Relaxed structures from a DFT study of the gas-phase abstraction In(CH3)3 + NH2 → In(CH2)(CH3)2 + NH3

They can include metastable forms and fragments. Learned potentials proposed many of the starting structures.

The products' complex (3 C, 11 H, 1 In and 1 N atoms, doublet), relaxed in ωB97X-D3(BJ):
16
pbc="F F F"
In -0.174 -0.092 -0.456
C 0.27 -2.193 -0.204
H -0.446 -2.675 0.483
H 0.211 -2.728 -1.166
H 1.286 -2.347 0.194
C 1.288 1.276 -1.276
H 1.358 1.171 -2.371
H 1.02 2.324 -1.064
H 2.293 1.087 -0.865
C -2.238 0.488 -0.544
H -3.078 -0.193 -0.341
H -0.703 0.892 2.227
H -2.586 1.483 -0.859
N 0.171 0.528 1.862
H 0.448 -0.267 2.428
H 0.88 1.248 1.954

The reactants' complex (3 C, 11 H, 1 In and 1 N atoms, doublet), relaxed in ωB97X-D3(BJ):
16
pbc="F F F"
In 0.021 -0.596 -0.109
C -2.116 -0.697 0.049
H -2.431 -0.49 1.083
H -2.606 0.027 -0.619
H -2.474 -1.704 -0.22
C 0.049 2.07 0.606
H 0.578 1.798 1.523
H -1.031 2.229 0.638
H 0.617 2.437 -0.252
C 1.282 -0.238 -1.808
H 1.444 -1.173 -2.367
H 0.836 0.496 -2.496
H 2.264 0.137 -1.481
N 1.017 -1.198 1.563
H 0.555 -1.65 2.338
H 1.994 -1.449 1.553
